δ-ZnCl₂(100) surface, ligand transfer Cl* + Zn(C2H5)2 → C2H5* + ZnCl(C2H5), which hands C2H5 to a top Zn atom (originally bonded to 4 Cl), 1.82 nm² slab cell by r2SCAN+rVV10 (remark: the saddle may be that of another motion) -> zero-point correction to the activation barrier from the adsorbed state 0.02 eV, zero-point correction to the apparent activation barrier, measured from the separated reactants 0.03 eV
α-cristobalite SiO2(101) with 4.9 single silanols per nm², reaction O-Sn(OMe)3* + NH3 → O-Sn(NH2)(OMe)2* + MeOH (co-reactant's ligand exchange; following O-H* + Sn(OMe)4 → O-Sn(OMe)3* + MeOH; the grafted Sn is bonded to one O and one OH of the surface), 1.63 nm² cell by r2SCAN+rVV10 -> zero-point energy correction to the activation barrier from the adsorbed state -0.13 eV, zero-point energy of the transition state relative to that of the isolated reactants 0.01 eV, ΔZPE_ads (pre-reaction state) 0.13 eV, change in zero-point energy from isolated reactants to isolated products 0.02 eV
hydroxylated rutile SnO2(110), with 4.7 terminal OH and 4.7 bridging OH per nm², reaction O-H* + ZnMe2 → O-ZnMe* + CH4 (first ligand exchange), 1.29 nm² cell by r2SCAN+rVV10 (remark: sensitive to the slab's thickness) -> zero-point energy correction to the activation energy from the adsorbed state -0.12 eV, ΔZPE of the transition state relative to the separated reactants -0.08 eV, zero-point vibrational contribution to ΔE_ads in the pre-reaction state 0.04 eV, zero-point vibrational energy (ZPVE) correction to the reaction energy between separated reactants and separated products -0.01 eV
clean MgO(100), ligand transfer O* + CF4 → O-CF3* + F*, which hands F to a top Mg atom (originally bonded to 5 O), 1.41 nm² slab cell by r2SCAN+rVV10 -> zero-point correction to the activation barrier from the adsorbed state -0.07 eV, zero-point correction to the apparent activation barrier, measured from the separated reactants -0.05 eV, change in zero-point energy on adsorption, before reaction 0.02 eV, change in zero-point energy from the separated reactants to the product 0.01 eV
Ge(001)-(2×1):H, reaction BCl3(g) + H* → BCl2* + HCl(g) (exchange with a surface group; the two bonds swap partners) at a surface Sn atom next to Ge, in-plane supercell area 2.56 nm² by r2SCAN+rVV10 -> zero-point energy correction to the activation energy from the adsorbed state -0.08 eV, ΔZPE of the transition state relative to the separated reactants -0.04 eV, zero-point vibrational contribution to ΔE_ads in the pre-reaction state 0.05 eV, zero-point vibrational energy (ZPVE) correction to the reaction energy between separated reactants and separated products -0.02 eV
clean germanium (111) surface with a 2×2 array of adatoms, reaction Si3H8(g) → SiH(SiH3)2* + H* (dissociative adsorption; SiH(SiH3)2 goes to the Ge rest atom and H to the Ge adatom) at an adatom and the nearest rest atom (bare Ge and bare Ge), in-plane supercell area 1.66 nm² by r2SCAN+rVV10 -> zero-point energy correction to the activation energy from the adsorbed state -0.06 eV, ΔZPE of the transition state relative to the separated reactants -0.06 eV, zero-point vibrational contribution to ΔE_ads in the pre-reaction state 0.00 eV, zero-point correction to ΔE_rxn, from the separated reactants to the product -0.03 eV
Si(100)-(2×1):H (one H per dimer atom), reaction Si-H* + SiH2Me2 → Si-SiHMe2* + H2 (ligand exchange on a hydrogen-ended surface), A_cell = 1.18 nm² by r2SCAN+rVV10 -> zero-point energy correction to the activation barrier from the adsorbed state -0.06 eV, zero-point energy of the transition state relative to that of the isolated reactants -0.03 eV, ΔZPE_ads (pre-reaction state) 0.02 eV, change in zero-point energy from isolated reactants to isolated products -0.13 eV
clean InP(110), etch step SF6(g) → 2 F (each on 1 In) + SF4 (near the surface, with no covalent bond to it) (SF6 breaking its S-F bond), 1.47 nm² slab cell by r2SCAN+rVV10 -> zero-point correction to the activation barrier from the adsorbed state -0.14 eV, zero-point correction to the apparent activation barrier, measured from the separated reactants -0.13 eV, change in zero-point energy on adsorption, before reaction 0.01 eV
β-Si3N4(0001) with 6.0 NH2 and 6.0 NH per nm², reaction N-H* + AlMeCl2 → N-AlCl2* + CH4 (first ligand exchange), 1.50 nm² cell by r2SCAN+rVV10 -> zero-point energy correction to the activation barrier from the adsorbed state -0.15 eV, zero-point energy of the transition state relative to that of the isolated reactants -0.07 eV, ΔZPE_ads (pre-reaction state) 0.08 eV, change in zero-point energy from isolated reactants to isolated products -0.01 eV
Si(110) surface with all other surface sites capped by H, reaction C2H4(g) → C2H4* (addition to dangling bonds; one C atom bonds to each site) at two top atoms that face each other across a trough (bare Ge and bare Ge), in-plane supercell area 1.25 nm² by r2SCAN+rVV10 -> zero-point energy correction to the activation energy from the adsorbed state -0.02 eV, ΔZPE of the transition state relative to the separated reactants 0.05 eV, zero-point vibrational contribution to ΔE_ads in the pre-reaction state 0.07 eV, zero-point correction to ΔE_rxn, from the separated reactants to the product 0.11 eV
hydroxylated monoclinic ZrO₂ (1̄11) with a bridging OH density of 4.5 nm⁻², reaction O-H* + O-Zr(NEt2)3* → (O)2Zr(NEt2)2* + HNEt2 (later ligand exchange; following O-H* + Zr(NEt2)4 → O-Zr(NEt2)3* + HNEt2; the grafted Zr is bonded to two O of the surface), A_cell = 1.33 nm² by r2SCAN+rVV10 -> zero-point energy correction to the activation energy -0.12 eV
clean NiO(100), etch step SF6(g) → 2 F (each on 1 Ni) + SF4 (on 1 Ni), where the SF4 is held only through its F, with no bond from its S to the surface (SF6 breaking its S-F bond), 1.38 nm² slab cell by r2SCAN+rVV10 (remark: a structure isn't fully relaxed; no Hubbard U) -> zero-point correction to the activation barrier from the adsorbed state -0.15 eV, zero-point correction to the apparent activation barrier, measured from the separated reactants -0.14 eV